First-principles data

4H-SiC [P63mc], S on C's site, 4H polytype, hexagonal (h) C site, neutral, averaged over directions
functional: r²SCAN + T-matrix and Boltzmann transport
remark: this method missed its lab check
critical defect concentration for a 10% drop in κ_L at room temperature: 7.8e+18 per cm³
critical defect concentration for a 50% drop in κ_L at room temperature: 1.6e+20 per cm³

gallium(III) phosphide, interstitial O, neutral charge state
functional: r²SCAN + T-matrix and Boltzmann transport
remark: this method missed its lab check; rough, as an atom is too loosely held to be harmonic
critical defect concentration for a 10% drop in κ_L at room temperature: 7.9e+18 per cm³
critical defect concentration for a 50% drop in κ_L at room temperature: 1.1e+20 per cm³